Task: estimate the DFT (LDA) result for the point defect Pb_Al in Ga4AlAsSb4 (space group #160) (1 in 4) (remark: doubtful: it includes the strain energy of another functional's geometry).
Answer: substitutional energy 1.3 eV

Q: What does DFT-HSE06 give for a (100) slab of BaAuNiSn2 (space group #129) (4.7 Å film) (remark: doubtful)?
A: The density of electronic states g(E) within roughly 0.2 eV on either side of the Fermi level is 0.317 states/eV per atom.

Task: estimate the DFT-HSE06 result for Sc3InGa4O12 (space group #12).
Answer: ΔEf -2.6 eV per atom

Task: estimate the DFT-PBEsol result for Cr substituting for V in Nb3VS6 (space group P6322) (1 in 4).
Answer: density of electronic states g(E) within roughly 0.4 eV on either side of the Fermi level 0.197 states/eV per atom, degree of spin polarisation around EF 53.64 %, net spin magnetic moment per cell 9.058 Bohr magnetons and maximum atom-resolved spin moment 2.565 Bohr magnetons

Task: estimate the MS-PBEl result for Al2PBi (space group #122).
Answer: ΔEf -0.3 eV per atom

Q: What does DFT-PBEsol give for the neutral point defect Ti_Ga (next to 8 Ga and 4 Ti) in TiNbGa6 (space group #123) (32-atom cell)?
A: The density of electronic states g(E) within roughly 0.4 eV on either side of the Fermi level is 0.329 states/eV per atom.

Task: estimate the DFT-r2SCAN result for the point defect Ge_N in Zr2N2Se (space group #194) (1 in 16).
Answer: net spin magnetic moment per cell 0.993 Bohr magnetons and maximum atom-resolved spin moment 0.190 Bohr magnetons

Task: estimate the r2SCAN+rVV10 result for the point defect Li_Mg (site 5 of 5) in Mg15Co (space group #187) (1 in 45) (remark: doubtful).
Answer: net spin magnetic moment per cell 5.441 Bohr magnetons